DFT results

Task: estimate the ωB97X-D3(BJ) result for an intermediate of the gas-phase reaction Hf(CH3O)(MeCp)2(CH3) + HOSiH2OSiH2OH → Hf(OSiH2OSiH2OH)(CH3O)(MeCp)(CH3) + MeCpH (singlet, whose only reacting bonds are the old H-O and the new H-C; path: direct proton transfer from the second OH; second reactant: a molecular model of a pair of neighbouring silanols; surface modeled: silica; MeCpH: 1-methylcyclopentadiene).
Answer: length of the Hf–C bond that is cleaved in the reaction 5.29 angstrom, Mayer bond index of the Hf-C bond that the reaction cleaves 0.00, H-O distance (shorter bond that the reaction breaks) 0.97 Å, H-O Mayer bond order (shorter bond that the reaction breaks) 0.87, H-O distance (longer bond that the reaction breaks) 6.00 Å and H-O Mayer bond order (longer bond that the reaction breaks) 0.00

Q: What does ωB97X-D3(BJ) give for the gas-phase reaction Hf(MeCp)2(CH3)2 + Si(O)(OSiH3)2 → Hf(OSi(OSiH3)2(cyclo[C(CH3)CHCHCHCH]))(MeCp)(CH3)2 (second reactant: a molecular model of a silanone, which is an Si=O; surface modeled: silica)?
A: The interatomic distance of the former Hf–C bond in the product is 3.92 angstrom, the Mayer bond order of the broken Hf-C bond in the product is 0.02, the new Hf–O bond length in the product is 1.96 angstrom, the Mayer bond order of the new Hf-O bond in the product is 0.90, the new Si–C bond length in the product is 1.89 angstrom and the Mayer bond order of the new Si-C bond in the product is 0.91.

Q: What does ωB97X-D3(BJ) give for the gas-phase reaction Hf(N(CH3)2)3Cp + cyclo[OSiH2OSiH2] → Hf(OSiH2OSiH2(cyclo[CHCHCHCHCH]))(N(CH3)2)3 (second reactant: a molecular model of a siloxane ring of two Si; surface modeled: silica)?
A: The bond length r(Hf–C) (reactant 1, reacting bond) is 2.51 angstrom, the Mayer bond order in reactant 1 of the Hf–C bond involved in the reaction is 1.60, the Hf Hirshfeld charge (first reactant) is 0.63 e, the reacting Si-O bond distance in reactant 2 is 1.68 angstrom, the Mayer bond index for the Si-O bond that reacts in the second reactant is 1.06 and the Hirshfeld partial charge on Si at the reaction site of the second reactant is 0.5 e.

Q: What does ωB97X-D3(BJ) give for the transition state of the gas-phase reaction Hf(CH3)2Cp2 + HOSiH2OSiH2OH → Hf(OSiH2OSiH2OH)(CH3)2Cp + CpH (singlet path, step 1 of 2; path: direct proton transfer from the second OH; second reactant: a molecular model of a pair of neighbouring silanols; surface modeled: silica)?
A: The length of the Hf–C bond that is cleaved in the reaction is 3.07 angstrom, the Mayer bond index of the Hf-C bond that the reaction cleaves is 0.50, the H-O distance (shorter bond that the reaction breaks) is 0.98 Å, the H-O Mayer bond order (shorter bond that the reaction breaks) is 0.82, the H-O distance (longer bond that the reaction breaks) is 1.23 Å and the H-O Mayer bond order (longer bond that the reaction breaks) is 0.35.